Q: What does r2SCAN give for La3CaMg2 (P4/mmm, No. 123) (remark: doubtful)?
A: The room-temperature resistivity is 77 uOhm cm.

Q: What does PET-OMat-S (machine-learned potential) give for CaAuHg3 (I4mm, No. 107) (remark: without LO-TO splitting)?
A: The maximum zone-center phonon frequency (no LO-TO splitting) is 131 1/cm.

Q: What does SCAN0 give for Zn3SnSe4 (I-42m, No. 121)?
A: The cell volume per atom is 26 Å³/atom.

Task: estimate the PBEsol result for CrB-type VB (Cmcm, No. 63) (remark: without LO-TO splitting).
Answer: maximum zone-center phonon frequency (no LO-TO splitting) 801 1/cm

Task: estimate the HSE06 result for AgF2H (P63/mmc, No. 194) (+3% shear strain between [1-100] and [0001]).
Answer: calculated energy band gap 3.6 eV

Task: estimate the r2SCAN result for Ti4N3 (I4/mmm, No. 139).
Answer: cell volume per atom 11 Å³/atom

Q: What does GFN1-xTB (tight binding) give for PtS (P42/mmc, No. 131) (-0.8% biaxial strain in the (110) plane) (remark: doubtful: it relaxed to a cell whose proportions differ from the given one's by over 8%)?
A: The elastic strain energy is 0.709 meV atom⁻¹ and the average in-plane stress (tensile positive) is -0.776 GPa.

Task: estimate the PET-MAD-S 1.6 (machine-learned potential) result for Pd9MgZn2 (P-3m1, No. 164).
Answer: v_t (polycrystal) 1.937 km s⁻¹ and Debye temperature from elastic constants 265.6 K

Task: estimate the r2SCAN result for TaNi2In (Fm-3m, No. 225) (remark: without LO-TO splitting).
Answer: maximum zone-center phonon frequency (no LO-TO splitting) 198 1/cm

Q: What does rMS-RPBEl give for CuAu3In8 (Pm-3m, No. 221) (remark: doubtful)?
A: The mixing enthalpy with respect to Fm-3m AuIn2 and Fm-3m CuIn2 is -2.804 meV atom⁻¹.

Q: What does PET-MAD-S 1.6 (machine-learned potential) give for Hg3In3As2PSe3 (Cm, No. 8) (+3% biaxial strain in the (010) plane) (remark: without LO-TO splitting)?
A: The maximum zone-center phonon frequency (no LO-TO splitting) is 301 1/cm.

Q: What does r2SCAN give for CsCd2BO3Cl2 (R32, No. 155)?
A: The cell volume per atom is 27 Å³/atom.